First-principles data

| Formula | Case | Method | Remark | log10 of the desorption rate constant of the gaseous product in s⁻¹ at 250 °C |
|---|---|---|---|---|
| methylated amorphous SiO2 (a model of SiOCH), with 2.8 Si-CH3 and 1.4 OH per nm² | reaction O-H* + TiI4 → O-TiI3* + HI, 1.45 nm² cell, gas at 10 Pa | transition-state theory on optB88-vdW//r²SCAN+rVV10 | not checked against measurements; one patch of a glass that a learned potential made; the slab may have a lower form | 12.5 |